Calculated properties

crystal; functional; remark; result
a-HfO₂–largely disordered Ti₃Ba interface, with 4.5 O/nm² at the interface; DFT-r2SCAN; "a learned potential made the glass; this method failed its lab check"; effective metal work function 3.383 eV
Ga₀.₃₇₅Al₀.₆₂₅As/Mg₀.₉₃₇₅Cd₀.₀₆₂₅S heterostructure, pseudomorphic on GaAs(110); HSE06 with spin–orbit coupling; -; "ΔEv (Ga0.375Al0.625As relative to Mg0.9375Cd0.0625S) 2.324 eV; calculated Eg(Al₀.₆₂₅Ga₀.₃₇₅As) 1.952 eV; calculated Eg(Cd₀.₀₆₂₅Mg₀.₉₃₇₅S) 4.265 eV"
SrBi₂O₄(100) deposited on NaInSe₂(10-14); r²SCAN+rVV10 with HSE06 band edges; -; "ΔEv (SrBi₂O₄ relative to NaInSe₂) -0.68 eV; ΔEc (SrBi₂O₄ relative to NaInSe₂) 1.07 eV"
Cu(111)/HfO₂(111) (baddeleyite type) interface; r²SCAN+rVV10; this method failed a lab check: a work of adhesion's change between two substrates; "ideal work of separation (W_sep) 1.00 J/m²; W_adh (upper limit 2 × metal surface energy) 1.00 J/m²; equilibrium contact angle 118 deg"